Calculated properties

At the rev-vdW-DF2//r²SCAN+rVV10 level, the reaction PH3(g) → PH2* + H* (dissociative adsorption; PH2 goes to the Ga atom and H to the As atom) at two bonded surface atoms (bare Ga and bare As) on −3.0% biaxially strained clean GaAs(110) (in-plane supercell area 1.27 nm²) (remark: r2SCAN+rVV10 missed its lab check on barriers) shows an E_a from the adsorbed state of 1.43 eV, a TS energy vs. separated reactants of 0.79 eV and a backward reaction barrier of 1.10 eV.
At the HSE06 on r²SCAN geometries level, an O atom (bonded to 2 Ga and 1 Zn at 1.82 to 2.02 Å) in a-In–Ga–Zn–O with cation ratio In:Ga:Zn = 2:3:1 (melt-quench model no. 7, without defects) (remark: such values missed their lab check; a learned potential made the glass) shows a ¹⁷O quadrupolar coupling constant C_Q of 6.19 MHz.
According to r²SCAN+rVV10, the Mo(211) surface carrying 1.0 adsorbed sulfur atoms per nm², with no termination before adsorption (0.97 nm² slab cell) (remark: r2SCAN+rVV10's magnetism here may be an artefact) has a mean net atomic charge (Bader) before modification, surface Mo that gains 1 added S neighbours of -0.05 e, a final-state mean Bader charge of surface molybdenum bonded to 1 added S of 0.15 e, a mean d(Mo–Mo) of intact back bonds, pre-modification, surface Mo receiving 1 added S of 2.679 Å and an average length of the unbroken Mo–Mo back bonds after surface modification, for surface Mo atoms with 1 added S attached of 2.695 Å.
According to B3LYP-D4/C-PCM with no outer waters, Mg(HSO4)(H2O)5⁺ (aq) (octahedral, singlet, ligand bound by 1 sulfuryl O, protonated at sulfuryl O; ligand, in any protonation state: sulfate) has a Mg–sulfuryl O bond length of 2.079 Å, a shortest magnesium–water bond length of 2.071 Å and a longest Mg–water bond distance of 2.149 Å.